DFT results

Ga<sub>2</sub>IrBa in R-3m / DFT (r2SCAN) / formation energy from the elements -0.6 eV atom⁻¹
CuNiSrSi in P-6m2, neutral Ni antisite on the Cu site (NiCu), 32-site supercell / DFT (r2SCAN) / density of states within about 0.4 eV of the Fermi energy 0.469 states/eV per atom
(11-20)-oriented cobalt aluminide surface in P3m1, t<sub>film</sub> = 4.0 Å / PBEsol+DMFT / maximum dynamically screened moment of a d shell in the paramagnetic state 1.160 μB / maximum instantaneous local moment of a d shell 1.691 μB / quasiparticle mass enhancement 3.142
(11-20)-oriented RbSbTe<sub>2</sub> surface in R3m, t<sub>film</sub> = 4.4 Å / hybrid DFT (HSE06) / EA 2.2 eV
Ti2IrPtCu2Al2 in P-4m2, neutral Pt vacancy, 32-atom cell / r²SCAN+SOC / density of states within about 0.4 eV of the Fermi energy 0.555 states/eV per atom
NiCuCo<sub>3</sub> in Cm / r²SCAN+rVV10 / formation energy from the elements 0.1 eV atom⁻¹
VNiSi in Pnma, (100) surface, 8.9 Å film / PBEsol+SOC / surface energy 3.2 J m-2
Co7Ni2Cu in P3m1 / PBEsol+DMFT / maximum dynamically screened moment of a d shell in the paramagnetic state 0.768 μB / maximum instantaneous local moment of a d shell 1.610 μB
LuCrO4 in I41/amd, (110) surface, 4.9 Å film / DFT-PBEsol / magnetic moment 0.2 μB per atom
CrCu<sub>2</sub>Se<sub>4</sub> in I-42m, atomically thin sheet, thickness of 2 layers / r²SCAN+rVV10 / theoretical bandgap 0.3 eV
(100)-oriented Cu<sub>5</sub>Rh surface in Cmmm, t<sub>film</sub> = 3.7 Å / hybrid DFT (HSE06) (remark: doubtful) / density of states within about 0.2 eV of the Fermi energy 0.324 states/eV per atom
(110)-oriented Zn<sub>3</sub>Ni<sub>4</sub>Mn<sub>2</sub> surface in C2/m, t<sub>film</sub> = 9.9 Å / DFT (LDA) / density of states within about 0.2 eV of the Fermi energy 0.591 states/eV per atom / degree of spin polarisation around E<sub>F</sub> -12.34 % / largest atomic spin magnetic moment 3.874 μB
VHf<sub>6</sub>CN<sub>6</sub> in I4/mmm / DFT-PBEsol / compression modulus 279 GPa
TlBaAs in P3m1, Tl-site Cd (CdTl), sublattice concentration 1/9 / DFT (r2SCAN) / lattice parameter a 4.635 Å / c-axis length 5.400 Å / average distance from the impurity site to the 3 nearest atoms 2.804 Å / atomic volume change ΔΩ/Ω<sub>0</sub> -0.857 %
Zr2Pt9Sn in P4/mmm / optB88-vdW / density of states within about 0.4 eV of the Fermi energy 0.262 states/eV per atom
ordered Hf<sub>0.5</sub>Ti<sub>0.5</sub>NiSi in Pmn2<sub>1</sub> / SevenNet-0 (machine-learned potential) / VRH shear modulus G 49.39 GPa / Young's modulus E in the Hill approximation 135.7 GPa / Poisson's ratio (Voigt–Reuss–Hill average) 0.374 / longitudinal sound velocity v<sub>l</sub> (polycrystalline) 5.565 km s⁻¹ / transverse sound velocity v<sub>t</sub> of the polycrystalline aggregate 2.496 km s⁻¹ / θ<sub>D</sub> from elastic constants 348.1 K